ordered Ba$_{0.5}$Sr$_{0.5}$TaO$_3$ [P4/mmm] | r2SCAN+D3(BJ) | density of states within about 0.4 eV of the Fermi level: 0.245 states/eV per atom
B2 GdAg [Pm-3m] | WC | density of states within about 0.4 eV of the Fermi level: 1.902 states/eV per atom | spin polarisation near the Fermi level: -46.33 % | largest spin moment on one atom: 6.996 μB
Cu$_5$Au$_4$Zn$_3$ [P321] | TPSS | density of states within about 0.4 eV of the Fermi level: 0.296 states/eV per atom
Nb$_2$Cd$_3$Sb$_2$P$_2$ [Cmm2] | WC | density of states within about 0.4 eV of the Fermi level: 0.628 states/eV per atom
BaPtP [P2$_1$3], potassium substituting for barium, 25% K-doped | PBE (remark: doubtful: the average over energy may be far from the value at the Fermi level itself, and can even change the other way) | density of states within about 0.4 eV of the Fermi level: 0.388 states/eV per atom
ZrGeSi [F222] | r2SCAN+rVV10+SOC | density of states within about 0.4 eV of the Fermi level: 0.322 states/eV per atom
fcc Ir, substitutional iron, 1-in-27 replacement | WC | density of states within about 0.4 eV of the Fermi level: 0.949 states/eV per atom | spin polarisation near the Fermi level: 4.41 % | net spin moment of the cell: 1.643 μB | largest spin moment on one atom: 2.327 μB
Hf$_2$TiC$_3$ [P2/m] | PW91 | density of states within about 0.4 eV of the Fermi level: 0.149 states/eV per atom
InAs [I-4m2] | r2SCAN+SOC | density of states within about 0.4 eV of the Fermi level: 0.384 states/eV per atom
CoWP [Pnma] | r2SCAN | density of states within about 0.4 eV of the Fermi level: 0.552 states/eV per atom
Ag [R-3m], substitutional gold (site 1 of 2), 16.7% Au-doped | LDA | density of states within about 0.4 eV of the Fermi level: 0.277 states/eV per atom
Pb$_2$ZrRuO$_6$ [I4/m] | PBEsol | density of states within about 0.4 eV of the Fermi level: 0.319 states/eV per atom | spin polarisation near the Fermi level: -53.44 % | largest spin moment on one atom: 1.353 μB
K$_2$Hg$_7$ [P-3m1] | r2SCAN | density of states within about 0.4 eV of the Fermi level: 0.333 states/eV per atom
ordered Hf$_{0.5}$Ti$_{0.5}$Si$_2$ [P-1], neutral oxygen interstitial, 36-atom host supercell | PBEsol | density of states within about 0.4 eV of the Fermi level: 0.294 states/eV per atom
GeSiCSn [P6$_3$mc], indium substituting for germanium, 1-in-8 replacement | vdW-DF-cx | density of states within about 0.4 eV of the Fermi level: 0.119 states/eV per atom
YSe [I4/mmm], neutral Se vacancy, under -2% of biaxial strain in the (001) plane, 32-atom cell | LDA | density of states within about 0.4 eV of the Fermi level: 0.485 states/eV per atom
Rh$_3$Pb$_2$S$_2$ [R-3m], chlorine substituting for sulfur, 1-in-8 replacement | LDA | density of states within about 0.4 eV of the Fermi level: 0.524 states/eV per atom
gamma-TiAl, tungsten substituting for titanium, 1-in-16 replacement | PBE | density of states within about 0.4 eV of the Fermi level: 0.823 states/eV per atom
Pt [Fm-3m] | rSCAN (remark: doubtful) | density of states within about 0.4 eV of the Fermi level: 1.468 states/eV per atom
W2GeSi3 [Fdd2] | PBE | density of states within about 0.4 eV of the Fermi level: 0.154 states/eV per atom
WN [P3m1], with +1% equibiaxial strain applied parallel to (0001) | SCAN | density of states within about 0.4 eV of the Fermi level: 0.486 states/eV per atom
Hf3CN2 [C2/m], neutral Hf vacancy (site 2 of 2), 30-atom cell | PBEsol | density of states within about 0.4 eV of the Fermi level: 0.207 states/eV per atom
AgFeAs [P4/nmm] | PBEsol (remark: doubtful) | density of states within about 0.4 eV of the Fermi level: 0.513 states/eV per atom
Mg$_2$CdAs$_2$ [P-4m2], silver substituting for magnesium, 25% Ag-doped | PW91 | density of states within about 0.4 eV of the Fermi level: 0.228 states/eV per atom